compound	space group	method	atomic volume [Å3/atom]
tetragonal ZnIrCo2	P4/mmm, tetragonal	HSE06 hybrid DFT	13.2